Computed values

## α-cristobalite SiO₂(101) slab with single (Q3) silanols at a coverage of 4.9 nm⁻², N atom (in C10H24MoN3; bonded to C and Mo; accepting an H bond from O; one of 2 alike) of the adsorbed product of the step O-H* + Mo(NtBu)2(NMe2)2 → O-Mo(NtBu)2(NMe2)* + HNMe2, adsorption density 0.61 nm⁻²
r2SCAN+rVV10 results
remark: the product may have lower forms
N–C bond length: 1.45 Å
N–Mo bond length: 1.78 Å
H···acceptor distance of the hydrogen bond accepted from O: 1.78 Å
vertical distance above the highest heavy atom of the adsorbate-free surface: 1.9 Å